DFT results

When MgCuGe in P4/nmm is calculated with phonons alone in r2SCAN, at 300 K, the electron mean free path λ at 300 K (r2SCAN) is 14.8 nm. We ran phonons alone in r2SCAN, at 300 K on Zr2CN in R-3m and found that its electron mean free path λ at 300 K (r2SCAN) is 8.7 nm. We ran phonons alone in r2SCAN, at 300 K on Mg3ZrN2 in P-3m1 and found that its electron mean free path λ at 300 K (r2SCAN) is 17.0 nm. When inverse perovskite Ca3TlN is calculated with phonons alone in r2SCAN, at 300 K, the electron mean free path λ at 300 K (r2SCAN) is 5.8 nm. We ran phonons alone in r2SCAN, at 300 K on Ru2B3 in P6_3/mmc and found that its electron mean free path λ at 300 K (r2SCAN) is 31.2 nm. We ran phonons alone in r2SCAN, at 300 K on RaAl6Ge2 in I4/mmm and found that its electron mean free path λ at 300 K (r2SCAN) is 9.2 nm. When ZrNi2Pt in Cmcm is calculated with phonons alone in r2SCAN, at 300 K, the electron mean free path λ at 300 K (r2SCAN) is 37.3 nm. We ran phonons alone in r2SCAN, at 300 K on PrPd2Si2 in I4/mmm and found that its electron mean free path λ at 300 K (r2SCAN) is 8.9 nm. When cubic zirconium mononitride is calculated with phonons alone in r2SCAN, at 300 K, the electron mean free path λ at 300 K (r2SCAN) is 4.8 nm. When YNi3Be2 in P6/mmm is calculated with phonons alone in r2SCAN, at 300 K, the electron mean free path λ at 300 K (r2SCAN) is 10.1 nm. When OsIrAl2 in Fm-3m is calculated with phonons alone in r2SCAN, at 300 K, the electron mean free path λ at 300 K (r2SCAN) is 21.2 nm. When BaMg2Au4Si2 in P4/mmm is calculated with phonons alone in r2SCAN, at 300 K, the electron mean free path λ at 300 K (r2SCAN) is 9.1 nm. We ran phonons alone in r2SCAN, at 300 K on platinum cobaltate delafossite and found that its electron mean free path λ at 300 K (r2SCAN) is 57.5 nm. When NiCu6H2 in R-3m is calculated with phonons alone in r2SCAN, at 300 K, the electron mean free path λ at 300 K (r2SCAN) is 24.5 nm. When YCdSi in I4/mmm is calculated with phonons alone in r2SCAN, at 300 K, the electron mean free path λ at 300 K (r2SCAN) is 14.7 nm. We ran phonons alone in r2SCAN, at 300 K on PdAlO2 in R-3m and found that its electron mean free path λ at 300 K (r2SCAN) is 55.9 nm. We ran phonons alone in r2SCAN, at 300 K on MgIr2Al in Fm-3m and found that its electron mean free path λ at 300 K (r2SCAN) is 50.0 nm. We ran phonons alone in r2SCAN, at 300 K on AuCdSb in F-43m and found that its electron mean free path λ at 300 K (r2SCAN) is 8.8 nm. We ran phonons alone in r2SCAN, at 300 K on Li2PdPtH2 in Pmmm and found that its electron mean free path λ at 300 K (r2SCAN) is 29.8 nm. We ran phonons alone in r2SCAN, at 300 K on CaCu2Si2 in I4/mmm and found that its electron mean free path λ at 300 K (r2SCAN) is 14.9 nm. When ThIr2B2C in I4/mmm is calculated with phonons alone in r2SCAN, at 300 K, the electron mean free path λ at 300 K (r2SCAN) is 12.9 nm. When SrMg2Pt2 in I4/mmm is calculated with phonons alone in r2SCAN, at 300 K, the electron mean free path λ at 300 K (r2SCAN) is 20.4 nm. We ran phonons alone in r2SCAN, at 300 K on LaI2 (lanthanum diiodide) in I4/mmm and found that its electron mean free path λ at 300 K (r2SCAN) is 6.4 nm. When Hf2GeTe2 in P-3m1 is calculated with phonons alone in r2SCAN, at 300 K, the electron mean free path λ at 300 K (r2SCAN) is 12.5 nm.